Q: What does r2SCAN with HSE06 band edges give for a Li dopant on a Sr site in Ga4Y2Sr6O15 [C2] (site 2a at 0 0 0) (remark: further charges may be stable)?
A: The unpaired electrons (charge 0) is 1 and the unpaired electrons (charge -1) is 0.00.

Task: estimate the r²SCAN result for the (001) face of Ga2Ru [Fddd] (Ga2Ru termination above Ga2Ru).
Answer: tensile surface stress averaged over directions 4.8 N/m

Q: What does HSE give for the (001) surface of BeSnAsP [Cc] (ending in half a plane of AsP over BeSn, from the bulk band edges)?
A: The ionization energy is 5.50 eV.

Q: What does r²SCAN give for the (11-20) face of MnZnS2 [P3m1] (MnZnS2 termination above MnZnS2)?
A: The calculated gap at face is 2.22 eV.